With HSE06+D3(BJ)//r²SCAN+rVV10, we obtain for a cluster of 2 niobium atoms on a silanized, (101)-oriented α-cristobalite SiO₂ substrate with 2.4 trimethylsilyloxy and 2.4 OH groups per square nanometre (lowest form found, unreacted with the surface) (remark: the same calculation in r2SCAN+rVV10 missed its lab check; may include a change of the surface itself; an atom lies within the surface; rests on an intact structure that is metastable against reacting with the surface; the flat form isn't level) an energy released per atom on forming the adsorbed cluster from free gas-phase atoms (positive if exothermic) of 2.46 eV. Calculations on Mg_5 cluster adsorbed on Al(111) (lowest form found, unreacted with the surface) with RPBE (remark: the same calculation in r2SCAN+rVV10 missed its lab check) yield an E_b = [n E_adatom/slab − E_cluster/slab − (n − 1) E_slab]/n of 0.30 eV, an adatom detachment energy (one atom, final state an isolated adatom) of 0.41 eV, a per-atom energy with the bulk metal as zero of 0.23 eV, an energy released per atom on forming the adsorbed cluster from free gas-phase atoms (positive if exothermic) of 1.11 eV and a fragmentation energy into adsorbed clusters of 3 and 2 atoms of 0.55 eV. Calculations on the carbon-fluorine pair (C_Si–Fᵢ) in 4H-SiC (P6₃mc, No. 186) (on the hexagonal site of Si, net spin 0 μB at charge +1 and 1 μB at charge 0) with HSE06 + one-dimensional multiphonon theory (remark: one charge is never the lowest (negative U); other routes probably dominate; such values missed their lab check badly, and real capture can be far faster) yield a hole capture cross section by direct multiphonon emission at 150 K for the defect in charge state 0 of 4.4e-20 cm², a hole capture cross section by direct multiphonon emission at 450 K for the defect in charge state 0 of 1.4e-19 cm², a direct multiphonon hole capture coefficient at 300 K for the defect in charge state 0 of 5.5e-13 cm³/s and an activation energy of the hole capture cross section near 300 K for charge state 0 of 0.04 eV. With harmonic transition-state theory on optB88-vdW//rev-vdW-DF2, we obtain for the reaction Al(CH3)* → Al* + CH3* on Al-terminated Al3Ti(110) precovered with 10.7 C per nm² (1.4 nm² cell) (remark: the same calculation in rev-vdW-DF2 missed its lab check on clean surfaces' barriers; the surface itself rearranges; the layer has a lower arrangement that the search missed; the saddle has no imaginary mode on a rigid slab; may include a further rebuilding of the surface) a log10 of the forward rate constant in s⁻¹ at 200 °C of 4.6, a log10 of the forward rate constant in s⁻¹ at 300 °C of 5.9 and a log10 of the forward rate constant in s⁻¹ at 400 °C of 6.8. Calculations on an In atom (bonded to 4 O at 1.98 to 2.32 Å; 2.9 Å from the defect's centre; 1.6 Å into the amorphous SiO2 from the interface) at an O vacancy with added N (charge +5; 0.5 Å into the amorphous InGaZnO4 from the interface) in a stack of a-SiO₂ on a-InGaZnO₄ with PBEsol ΔSCF on HSE06 geometries (remark: atoms' shifts narrowly missed their lab check; one small model of the interface; includes a wider rearrangement of the stack; an unsure alignment; atoms move off their sites; the passivant doesn't stay bonded at the defect; includes this model's interface dipole) yield an In 3d binding energy shift relative to the average inside the defect-free amorphous InGaZnO₄ of 1.91 eV, an initial-state In 3d CLS vs. the mean line of the defect-free a-InGaZnO₄ interior of 1.56 eV and a final-state term in ΔE_B(In 3d), taking the interior mean of the defect-free amorphous InGaZnO₄ as zero of 0.35 eV. Calculations on the band of the symmetric Ir-C stretch of CH bonded to two C and Ir (one mode per cell) at the reacting site before the step C5H5* + H* → CpH (earlier: CpH dissociates at a bond to H) on bare (111)-oriented Ir (1.0 nm² cell) with r²SCAN+rVV10 (remark: such values missed their lab check in r2SCAN+rVV10) yield an ω_harm of 372 cm-1 and a harmonic vibrational frequency upon H-to-D isotopic substitution of 368 cm-1. Calculations on the magnesium-lithium pair (Mg_Ga–Liᵢ) in α-GaN (charge 0, atom: Mg with 4 N at 1.96 to 2.11 Å and 1 Li at 2.30 Å, part of the defect) with HSE06 ΔSCF on r²SCAN geometries (remark: such values missed their lab check, which had only other elements; the frozen core may make Mg's shifts 10 to 20% too large) yield a Mg 2p core-level shift with respect to Mg_Ga in the -1 charge state of 0.67 eV. With rev-vdW-DF2, we obtain for the band of the antisymmetric Cu-O stretch of O bonded to three Cu and Hf (one mode per cell) at the reacting site after the step HfCl4 → HfCl3* + Cl* on bare Cu₂O(111) (1.2 nm² cell) (remark: such values missed their lab check in r2SCAN+rVV10; another termination may be more stable; the product may have lower forms) an ω_harm of 512 cm-1. With r2SCAN meta-GGA, we obtain for Pt on Ga's site in zinc-blende GaP (F-43m) a Q_Bader(Pt), q = +1 of -0.26 e, a Q_Bader(Pt), q = 0 of -0.31 e, a Q_Bader(Pt), q = -2 of -0.45 e and a Q_Bader(Pt), q = -3 of -0.57 e. Calculations on BP (F-43m) at 6.25% Ge occupancy of the P site (2.7×10²¹ Ge atoms per cm³) (periodic array of neutral dopants, at the undoped r2SCAN lattice, no spin-orbit coupling) with r2SCAN meta-GGA (remark: not checked against measurements) yield an E_V − E_F (undoped host with the same number of holes in jellium) of 0.550 eV. Calculations on interstitial Cu at the Σ5 (210)[001] symmetric tilt grain boundary in rock-salt TiN (most stable site, one solute atom per 0.80 nm²) with r2SCAN meta-GGA yield a shortest Cu–N interatomic distance involving the solute of 1.89 Å, a shortest Cu–Ti interatomic distance involving the solute of 2.52 Å, a Bader partial charge of the Cu impurity atom of -0.32 e, an atomic magnetic moment of the Cu solute, Hirshfeld partitioning of 0.00 Bohr magnetons and a Voronoi volume of the Cu solute of 14.5 Å3. Calculations on Be-doped SiGe (F-43m, 3.7×10²⁰ cm⁻³, 1.56% of Ge sites substituted) (ordered alloy, periodic array of neutral dopants, at the undoped r2SCAN lattice, no spin-orbit coupling) with r2SCAN meta-GGA (remark: the same calculation in HSE06 missed its lab check) yield a plasma effective mass of holes (undoped host, rigid bands, same carrier density) of 0.317 m_0 and a ħω_p (unscreened, undoped host in the RBA, equal hole density) of 1.78 eV. With RPBE at r²SCAN's lattice, we obtain for Si on Y's site next to Zr on Y's site in cubic Y2O3 (Ia-3) (charge -2, C1 symmetry) a ⟨d(Si–O)⟩ over 2 O neighbors of the defect Si of 1.801 Å. With HSE06 hybrid DFT, we obtain for Fe on Ti's site in rutile TiO2 (P42/mnm) (net spin 4 μB at charge +2 and 3 μB at charge +1) (remark: one charge is never the lowest (negative U); the spin is unsure; depends on the cell's size; the host also self-traps holes; from an extrapolated curve; such barriers missed their lab check, and real ones can be far lower) a classical hole trapping barrier from configuration-coordinate potential energy curves, defect charge +1 before capture of 0.06 eV and an E_b (Marcus), hole capture, q = +1 of 0.06 eV. With HSE06-D3(BJ)//r²SCAN+rVV10, we obtain for the reaction NH2* → NH* + H* (decomposition of an adsorbed fragment; the group's H moves to a surface N atom that is three or more bonds from its site, and its N atom bonds to a surface In atom that is two bonds from its site) at two bonded surface atoms (In-NH2 and N-H) on otherwise adsorbate-free InN(112̄0) surface (1.40 nm² cell) (remark: not checked against measurements) a reaction energy ΔE of 0.86 eV. Calculations on a surface Hf atom (bonded to 4 O, 2 F and H; 1.1 Å below the adsorbate-free surface's top heavy atom) beside intact adsorbed Si2H6 on HfO₂(001) (monoclinic, fluorinated, bridging F: 7.6 nm⁻²) (coverage 0.95 per nm²) with HSE06 ΔSCF on r²SCAN+rVV10 geometries (remark: its lab check passed, but had no case like this; one of several forms of this termination; the surface is metastable, as it has a lower form; its calibration, in a metal, may not carry over; less sure for a transition metal in a compound) yield an E_B(Hf 4f7/2) (adsorbate-free surface E_vac = 0, calibrated to one experimental line) of 22.69 eV.